* SrPd₂Si₂ in I4/mmm, (100)-oriented surface, slab thickness = 6.4 Å: GGA-PBEsol theoretical band gap 0.00 eV
* Ba₂ZrTiN₄ in P4mm, neutral zirconium-on-barium antisite (14-fold site), supercell of 32 atoms: GGA-PBEsol (remark: doubtful: the moment doesn't fit the electron count, so bands are partly filled on this k-mesh) net spin moment of the cell 0.547 μB, largest spin moment on one atom 0.061 μB
* Cs₂AgAuCl₂Br₄ in I4/mmm: PET-OMat-S+D3(BJ) (machine-learned potential) elastic constant C44 2.78 GPa, Poisson's ratio (Hill average) 0.345, longitudinal speed of sound in a polycrystal 2.199 km/s, transverse speed of sound in a polycrystal 1.070 km/s, elastic Debye temperature 112.1 K
* HfTiTe₄ in Imma, indium-on-hafnium substitution, 1 out of 4: r²SCAN density of states within about 0.4 eV of the Fermi level 0.350 states/eV per atom
* MgTi₃N in R3̄m, hafnium-on-titanium substitution, 1 out of 21: r²SCAN density of states within about 0.4 eV of the Fermi level 0.704 states/eV per atom
* Nb3Al8 in C2/m, (100) surface, 13.8 Å film: GGA-PBEsol work function 4.02 eV
* Co₂Pt₂Ni₄SiGe₃ in I4mm: PET-OMat-S (machine-learned potential) shear modulus (Hill average) 51.41 GPa, Young's modulus (Hill average) 140.9 GPa, highest zone-centre vibration of the computed cell 379.0 cm⁻¹, energy of mixing from CoPtNi2Ge2 and CoPtNi2Si2 in the P4mm structure 3.557 meV/atom, Poisson's ratio (Hill average) 0.370, longitudinal speed of sound in a polycrystal 4.847 km/s
* SbSeCl in P6₃mc, nanosheet, 1L nanosheet: GAM (remark: doubtful) electron affinity 5.17 eV
* Au₂Cu₃ in P4/m, silver-on-gold substitution, 1 out of 12: HISS density of states within about 0.4 eV of the Fermi level 0.210 states/eV per atom
* RuRh₂Ga₃ in P3̄m1, (101̄0)-oriented surface, slab thickness = 3.7 Å: r²SCAN density of states within about 0.2 eV of the Fermi level 0.916 states/eV per atom
* TaWMo₃ in I4mm, vanadium-on-tungsten substitution, 1 out of 5: GGA-PBEsol substitution energy -0.22 eV
* IrBiP in P2₁/c, (001)-oriented surface, slab thickness = 5.9 Å: HSE (remark: doubtful) work function 4.54 eV
* SnSi₄CGe₄ in I4̄m2, phosphorus-on-carbon substitution, 1 out of 5: r²SCAN lattice constant a 3.862 Å, lattice constant c 27.26 Å, mean distance from the doped site to its 4 nearest neighbours 2.489 Å, change in volume per atom 1.796 %
* Pb2CdSnSe4 in P2/m, neutral Sn-on-Cd antisite, 32-atom cell, from the pure elements: SevenNet-0 (machine-learned potential) defect formation energy 0.11 eV
* AcCuTeO6 in P312, (11-20) surface, 10.4 Å film: r²SCAN+D3(BJ) net moment 0.11 μB per atom
* YZrP2 in R-3m, (10-10) surface, 11.0 Å film: r²SCAN work function 3.83 eV